Calculations on tetragonal AsCaCs in P4/nmm with r²SCAN+rVV10 yield an energy above hull of 0.0 meV/atom, a cohesive energy of 3.10 eV/atom and a density of 3.78 g/cm³.
Calculations on Rb2NaNpSe4 in P2/m with r²SCAN+rVV10 yield an energy above hull of 77 meV/atom, a cohesive energy of 3.71 eV/atom, a density of 5.06 g/cm³ and a formation energy with spin-orbit coupling of -1.407 eV/atom.